compound  case  functional  remark  work function Φ of the adsorbate/substrate system [eV]
bare Cu(100)  reacted HBr (split into Br (on Cu) and H (on Cu)), coverage 0.99 per nm²  r2SCAN on r2SCAN+rVV10 geometries  other products may be lower  4.61